At the r2SCAN+SOC level, Sr2CaAu4Ga3 [P-4m2] shows a N(E) within ~0.4 eV of EF of 0.462 states/eV per atom.